{"compound": "Cs2KNa2ReO6", "space_group": "C2/m", "method": "HSE06", "calculated least direct gap [eV]": 3.68, "calculated band gap with spin-orbit coupling [eV]": 3.55, "calculated least direct gap with spin-orbit coupling [eV]": 3.63}
{"compound": "CuSiF6·4H2O", "space_group": "P21/c", "method": "r²SCAN+rVV10", "gap slope with pressure [meV/GPa]": 6.3, "calculated gap slope with log volume [eV]": -0.14, "calculated least direct gap slope with log volume [eV]": -0.26, "log moment slope with log volume": 0.00, "hydrostatic bulk modulus [GPa]": 22.4}
{"compound": "W2AlMnO8", "space_group": "#2", "method": "r²SCAN+U", "electrons per atom (filled shells, Mn 3d)": 5.1, "band centre from the valence band top (filled shells, Mn 3d) [eV]": -2.98, "electrons per atom (filled shells, Al 3p)": 0.6, "band centre from the valence band top (filled shells, Al 3p) [eV]": -6.52, "electrons per atom (filled shells, W 5d)": 3.1, "band centre from the valence band top (filled shells, W 5d) [eV]": -5.91}
{"compound": "BeSiAsP", "space_group": "Cc", "method": "r2SCAN", "elastic constant (C11) [GPa]": 192, "elastic constant (C12) [GPa]": 24.3, "elastic constant (C13) [GPa]": 57.1, "elastic constant (C22) [GPa]": 192, "elastic constant (C23) [GPa]": 57.1, "elastic constant (C33) [GPa]": 164}
{"compound": "BiSnAu2", "space_group": "#6", "method": "r2SCAN", "states at the Fermi level [per eV per atom]": 0.43}
{"compound": "Ga27As25N2", "space_group": "P1", "method": "r²SCAN + SOC", "valence split off energy [eV]": 0.29, "valence spin splitting [meV]": 0.00, "valence spin splitting coefficient α [eV Å]": 0.28, "conduction spin splitting [meV]": 0.00, "conduction spin splitting coefficient α [eV Å]": 0.25}
{"compound": "ScRhSi", "space_group": "Pnma", "method": "r2SCAN", "states at the Fermi level per eV per atom of its element (Sc 3d)": 0.46, "states at the Fermi level per eV per atom of its element (Rh 4d)": 0.26, "states at the Fermi level per eV per atom of its element (Si 3p)": 0.23}
{"compound": "NaAlSi3O8", "space_group": "Pc", "method": "r2SCAN", "hole mass (along b) [m_e]": 7.2, "hole mass (at 9° from the normal to the bc plane) [m_e]": 9.8, "hole mass (at 9° from c) [m_e]": 14}